Calculated properties

## reaction cyclo[CH(Si)CHCHCHCH]* → (Cp)* + Si* on Si-terminated TiSi(210) (axes b < c < a)
optB88-vdW//rev-vdW-DF2 results
remark: not checked against measurements
reaction energy at infinite separation of the adsorbed species: -0.69 eV

## a-In–Ga–Zn–O with cation ratio In:Ga:Zn = 1:1:4, Zn atom (with a share of the trapped electrons; neighbours O at 1.96 and 1.97 Å; nearest metal Zn at 2.42 Å; 1.66 Å from the defect) at an O vacancy holding one H (charge -1; as H on metal; the missing O was bonded to 4 Zn; nearest metals Zn at 1.5 Å, Zn at 1.7 Å, In at 2.1 Å, Zn at 2.7 Å and Zn at 3.3 Å)
r2SCAN results
remark: such values missed their lab check; a learned potential made the glass; it may ionize in a larger cell; metals trap two of the electrons, and in HSE06 such forms are almost never as stable as charge +1
C_Q(⁶⁷Zn): 38.0 MHz
η (EFG): 0.30

## abstraction MoO2I2(g) + H(g) → MoO2I(g) + HI(g)
PW6B95-D3(BJ)//ωB97X-D3(BJ) results
remark: the same calculation in ωB97M-V missed its lab check on transition metals' reaction enthalpies
molar reaction enthalpy ΔrH at T = 298 K: -13.9 kJ/mol

## amorphous InGaZnO4 generated with a cooling rate of 270 K/ps, O atom (bonded to 1 Ga and 3 Zn; 3.89 Å from the defect) at an O vacancy holding two H (charge +2; as one H on metal and a hydroxyl; the missing O was bonded to 2 In and 2 Ga; nearest metals Ga at 1.8 Å, In at 2.0 Å, Ga at 2.4 Å, In at 2.6 Å and In at 3.7 Å)
HSE06 on r²SCAN geometries results
remark: such values missed their lab check; a learned potential made the glass
¹⁷O quadrupole coupling constant (C_Q): 2.72 MHz

## pristine (100) surface of TiN, reaction WCl5 → WCl4* + Cl* at a full inhibitor layer of acetylacetone (enol) (bound by Hacac → C5H7O2* + ½ H2; 3.4 per nm²), less one molecule per cell,, surface cell area 1.78 nm²
r²SCAN+rVV10 results
remark: not checked against measurements
ΔEr for forming the adsorbed products from the non-interacting reactants: -4.22 eV

## rhombohedral BTO, Cu substituting for Ba (Cu_Ba)
r²SCAN with HSE06 band edges results
remark: such peaks were too low in GaN; this method missed its lab check on levels
PL band maximum ħω_max for radiative capture of a CBM electron in charge state +1: 1.42 eV

## hydroxylated α-Al2O3(0001) termination with 15.3 μ-OH/nm², surface O atom (bonded to H and 2 Al, and to Al of the adsorbate; donating 2 H bonds to O; 0.1 Å above the adsorbate-free surface's top heavy atom) beside the adsorbed product of the step O-H* + AlMe2(OiPr) → O-AlMe(OiPr)* + CH4, surface coverage 0.73 nm⁻²
r²SCAN ΔSCF on r²SCAN+rVV10 geometries results
remark: its lab check passed, but had no case like this; the product may have lower forms
O 1s XPS binding energy referred to the vacuum level of the surface before adsorption and calibrated to a single measured peak: 536.22 eV
O 1s binding energy shift relative to the substrate peak: 1.98 eV
initial-state part of BE(O 1s) − BE(substrate O 1s): 1.37 eV
O 1s final-state shift vs. the substrate line: 0.61 eV

## MoF2 adsorbed on Mo(321)
rev-vdW-DF2 results
remark: some starts fell apart, so it may be short-lived
sum of net atomic Bader charges over the adsorbate: -0.78 e
adsorbate-induced work function change, one adsorbate per 1.11 nm²: 0.12 eV
highest harmonic wavenumber of the adsorbate: 467 cm-1

## amorphous In-Ga-Zn oxide (In:Ga:Zn = 2:3:1), O atom (bonded to 2 In and 2 Zn; 3.82 Å from the defect) at an O vacancy holding one H (charge +1; as H on metal; the missing O was bonded to 2 In, 1 Ga and 1 Zn; nearest metals Ga at 1.8 Å, In at 2.1 Å, Zn at 2.5 Å, In at 2.5 Å and In at 3.6 Å)
HSE06 on r²SCAN geometries results
remark: such values missed their lab check; a learned potential made the glass
¹⁷O quadrupole coupling constant (C_Q): -1.59 MHz

## the transition state of the gas-phase reaction WCl5 + SiH(OSiH3)3 → W(Si(OSiH3)3)Cl4 + HCl, doublet path; second reactant: a molecular model of a hydride; surface modeled: silica
ωB97X-D3(BJ) results
remark: another of the model's groups binds in the highest saddle, which may lie too low
W···Cl separation in the bond undergoing cleavage: 2.82 Å
Mayer bond order for the W-Cl bond being cleaved: 0.39
H···Si separation in the bond undergoing cleavage: 2.05 Å
Mayer bond order for the H-Si bond being cleaved: 0.13
interatomic distance R(W-Si) of the incipient bond: 2.58 Å
Mayer bond order of the incipient W···Si bond: 0.77

## Ir(111) slab with a p(2×2) array of O adatoms in threefold fcc positions (¼ monolayer), C atom (bonded to H, 2 C and Mg, and to Ir of the surface) of intact adsorbed MgCp2, surface coverage 0.98 nm⁻²
PBEsol ΔSCF on r²SCAN+rVV10 geometries results
remark: its lab check passed, but had no case like this; partly dissociated, with a bond stretched by over 18%
BE(C 1s) relative to the Fermi edge with single-line experimental calibration: 284.10 eV

## gaseous InCl2(Me-amd)⁺, doublet, cation of: dichloro(N,N'-dimethylacetamidinato)indium
ωB97X-D3(BJ) results
ZPVE: 3.608 eV

## a single Cu adatom on Ta(110) with Cu in a quarter of its top layer
r²SCAN+rVV10 results
remark: the added element's arrangement is assumed
d_min(adatom–Ta) at the saddle point of the lowest-energy hopping path: 2.51 Å
vertical distance above the clean surface's outermost atom at the saddle of the minimum-barrier hop: 2.00 Å
Bader charge at the saddle point of the lowest-barrier hop: -0.40 e
absolute Hirshfeld spin moment of the adatom at the saddle point of the easiest hop: 0.00 μ_B

## a shorted capacitor of tetragonal (P4mm) PbTiO3 (001) between SrO-ended SrVO3(001) electrodes, 17 cation planes thick, ending in TiO2, cubic perovskite SrVO3 strained to fit the film, abrupt single-domain model, planes counted from the interface that the polarization points away from
r²SCAN+rVV10 results
remark: not checked against measurements
average cation charge from Bader analysis in cation layer 7: 2.31 e
average cation charge from Bader analysis in cation layer 8: 1.43 e
average cation charge from Bader analysis in cation layer 9: 2.31 e
average cation charge from Bader analysis in cation layer 10: 1.43 e
average cation charge from Bader analysis in cation layer 11: 2.31 e
average cation charge from Bader analysis in cation layer 12: 1.43 e

## cubic indium(III) oxide, vanadium substituting for In, at the 24d position, 6 × O at ⟨d⟩ = 2.19 Å
HSE06 results
shortest V–O bond length, q = +2: 1.76 Å
off-centre displacement of the V atom at charge +2: 0.16 Å
shortest V–O bond length, q = +1: 1.88 Å
off-centre displacement of the V atom at charge +1: 0.05 Å
shortest V–O bond length, q = 0: 2.02 Å
off-centre displacement of the V atom at charge 0: 0.02 Å

## aqueous [Ti(C4H6NO4)(OH)3(H2O)], octahedral, singlet, ligand bound by 1 amine N and 1 carboxyl O, protonated at carboxyl O; ligand, in any protonation state: L-aspartate
ωB97M-V/SMD//B3LYP-D4 with 12 explicit outer waters results
total intrinsic atomic orbital (IAO) charge on the outer waters: 0.01 e

## In-doped tetragonal (P42/nmc) HfO2 with In on 6.25% of cation sites and compensating vacancies on 1.56% of O sites, epitaxially strained to the (001) plane of the polar phase at 0% biaxial strain, in its own lowest-energy orientation, single Hf30In2O63 SQS
r²SCAN+rVV10 results
remark: not checked against measurements; the tetragonal cell is distorted, and is tetragonal only on average
tr(ε∞)/3: 4.69

## wurtzite AlN with Zn on 4.17% of the cation sites and Ge on 4.17% of the cation sites, stress-free, one quasi-random Al44Zn2Ge2N48 cell, single domain
r2SCAN results
remark: the same calculation in r2SCAN+rVV10 missed its lab check
piezoelectric charge coefficient (d33): 4.7 pm/V
piezoelectric charge coefficient (d31): -1.9 pm/V
piezoelectric charge coefficient (d15): -2.6 pm/V
d33,f with in-plane substrate clamping, along c: 3.62 pm/V

## zinc blende boron nitride, Ti substituting for B (Ti_B), defect charge of +1
HSE06 results
remark: from a small supercell, whose images affect the defect strongly
Ti-N bond length (4 nearest N atoms): 1.80 Å
Ti–N bond-stretching stiffness for each of the 4 N atoms closest to Ti: 27.6 eV/Å²

## HfO2 (hafnia) in Pca21, vanadium substituting for Hf
r²SCAN with HSE06 band edges results
remark: this method missed its lab check on levels
ZPL (e⁻ capture at q = 0): 3.42 eV
reorganization energy for electron capture by the q = 0 defect: 1.35 eV
average phonon energy ⟨ħω⟩ for electron trapping at a defect of charge 0: 68 meV
lower bound on the Huang–Rhys factor S for electron capture in charge state 0: 19.9
classical electron capture barrier for charge state 0: 0.80 eV
PL FWHM (300 K, electron capture, initial charge 0): 0.76 eV

## a 6-layer stack of H-MoTe2 in AbA BcB CaC AbA BcB CaC stacking, sites lettered from the bottom, anions in capitals
LDA results
remark: not checked against measurements
VBM energy with the top-side vacuum level set to zero: -5.075 eV
CB edge position vs. top vacuum level: -4.461 eV

## an S vacancy with added 2 F near the interface of amorphous SiO2 on monolayer MoS2, 1.5 Å into the monolayer MoS2 from interface 1
r²SCAN+rVV10 results
remark: one site in one model; the defect moves or rebonds away from this site; includes a wider rearrangement of the stack; not checked against measurements
binding energy (positive if bound) relative to 2 free F atoms (Fermi level at mid-gap of monolayer MoS2): 7.63 eV

## (0001) surface of β-Si3N4 covered by 6.0 NH2 and 6.0 NH per nm², reaction N-BCl2* + NH3 + NH3 → N-BCl(NH2)* + NH3·HCl (co-reactant's ligand exchange; following N-H* + BCl3 → N-BCl2* + HCl; the grafted B is bonded to one NH of the surface), 1.50 nm² supercell
transition-state theory on RPBE//r²SCAN+rVV10 results
remark: r2SCAN+rVV10 missed its lab check on barriers; the products lie above the transition state
log10(k/s⁻¹) from the adsorbed state at 100 °C: 8.6
log10(k/s⁻¹) from the adsorbed state at 200 °C: 9.4
log10(k/s⁻¹) from the adsorbed state at 300 °C: 10.0
log10(k/s⁻¹) from the adsorbed state at 400 °C: 10.4

## gas-phase reaction AsMe2(iBu) → AsMe2 + iBu
PBE0-D3(BJ) results
As-C bond length to the leaving ligand in the reactant: 1.974 Å
total bond order to the leaving ligand (Wiberg-Mayer analysis): 0.95
compliance-based force constant of the bond that breaks: 235 N/m
net charge on the dissociating ligand in the undissociated reactant from Bader analysis: -0.28 e
De (frozen fragment geometries): 302 kJ/mol